DFT results

Crystal	Symmetry	Method	Voigt–Reuss–Hill shear modulus [GPa]	Young's modulus E in the Hill approximation [GPa]	Elastic constant C11 [GPa]	Elastic constant C12 [GPa]	Elastic constant C13 [GPa]	Elastic constant C33 [GPa]
CGe2Si7	R3m	PET-OMat-S (machine-learned potential)	55.73	137.8	153.6	50.18	44.14	203.2